[r²SCAN] Sr2Sc2Ge2O (I4/mmm, #139) (remark: metallic, and in good metals electrons carry most of the heat): bulk-to-shear modulus ratio = 1.27, longitudinal elastic wave velocity (vl) = 5.32 km/s, transverse sound velocity = 3.29 km/s, mean sound velocity vm = 3.63 km/s, Debye temperature θD = 383 K, theoretical minimum κL = 0.83 W/(m K)
[r²SCAN] CrNiP2 (Pmc21, #26) (remark: metallic, and in good metals electrons carry most of the heat): bulk-to-shear modulus ratio = 1.34, longitudinal elastic wave velocity (vl) = 6.99 km/s, transverse sound velocity = 4.28 km/s, mean sound velocity vm = 4.72 km/s, Debye temperature θD = 609 K, theoretical minimum κL = 1.6 W/(m K)
[r²SCAN+rVV10] C12H16CuN2O8 (P-1, #2): bulk-to-shear modulus ratio = 3.26, longitudinal elastic wave velocity (vl) = 4.68 km/s, transverse sound velocity = 2.18 km/s, mean sound velocity vm = 2.46 km/s, Debye temperature θD = 358 K, theoretical minimum κL = 1.2 W/(m K)
[r²SCAN] Ti3Pd2Si3 (Cmcm, #63) (remark: metallic, and in good metals electrons carry most of the heat): bulk-to-shear modulus ratio = 2.20, longitudinal elastic wave velocity (vl) = 6.62 km/s, transverse sound velocity = 3.52 km/s, mean sound velocity vm = 3.94 km/s, Debye temperature θD = 476 K, theoretical minimum κL = 1.3 W/(m K)